compound	space group	functional	effective mass of electrons [mₑ]
BaHfV2O8	P-3m1	PBEsol	1.13